Computed values

At the PBEsol level, a neutral interstitial H atom (H_i) in YPd7 (Fm-3m, cubic) (32-atom supercell) (remark: doubtful) shows a near-Fermi-level density of states (DOS, window half-width ≈ 0.4 eV) of 1.005 states/eV per atom.
According to MVS, MgMo2Ni2Rh (I4mm, tetragonal) has a near-Fermi-level density of states (DOS, window half-width ≈ 0.4 eV) of 0.715 states/eV per atom.
At the PBEsol level, a neutral Ag antisite on the Au site (Ag_Au) in SrAu3Ag2 (P6/mmm, hexagonal) (36-atom supercell) shows a near-Fermi-level density of states (DOS, window half-width ≈ 0.4 eV) of 0.385 states/eV per atom.
According to LDA, a Ni atom occupying a Fe lattice site (Ni_Fe) (3-fold site) in Fe5B2Si (I4/mcm, tetragonal) (sublattice concentration 1/20) has a near-Fermi-level density of states (DOS, window half-width ≈ 0.4 eV) of 1.015 states/eV per atom, a spin polarization around the Fermi energy of -38.02 %, a net spin magnetic moment per cell of 28.1 μ_B and a maximum local spin moment of 1.845 μ_B.
According to HISS, a Ge atom occupying an Al lattice site (Ge_Al) (next to 6 Rh and 2 Ru) in RuRh5Al6 (Immm, orthorhombic) (sublattice concentration 1/12) (remark: doubtful) has a near-Fermi-level density of states (DOS, window half-width ≈ 0.4 eV) of 0.140 states/eV per atom.
At the SCAN+rVV10 level, Nb2AuC (R-3m, rhombohedral) shows a near-Fermi-level density of states (DOS, window half-width ≈ 0.4 eV) of 0.487 states/eV per atom.
At the HSE06 level, Ca2CuGa3Al4 (P-4m2, tetragonal) shows a near-Fermi-level density of states (DOS, window half-width ≈ 0.4 eV) of 0.219 states/eV per atom.
According to HSE06, a Sn atom occupying a Ge lattice site (Sn_Ge) (9-fold site) in ScNi6Ge4 (P-6m2, hexagonal) (sublattice concentration 1/12) has a near-Fermi-level density of states (DOS, window half-width ≈ 0.4 eV) of 0.376 states/eV per atom.
At the HSE06 level, In8Te3Se2S3 (Cm, monoclinic) shows a near-Fermi-level density of states (DOS, window half-width ≈ 0.4 eV) of 0.322 states/eV per atom.
At the PBEsol level, SrZn4Ge3 (P4/mmm, tetragonal) shows a near-Fermi-level density of states (DOS, window half-width ≈ 0.4 eV) of 0.227 states/eV per atom.
According to r2SCAN+rVV10, a neutral Ni antisite on the Ga site (Ni_Ga) (site 3 of 3) in Ca2Ni3CuGa4 (P-4m2, tetragonal) (30-atom supercell) has a near-Fermi-level density of states (DOS, window half-width ≈ 0.4 eV) of 0.522 states/eV per atom.
According to r2SCAN, a Li atom occupying a Be lattice site (Li_Be) in Be2Hf (P6/mmm, hexagonal) (sublattice concentration 1/24) has a near-Fermi-level density of states (DOS, window half-width ≈ 0.4 eV) of 0.524 states/eV per atom.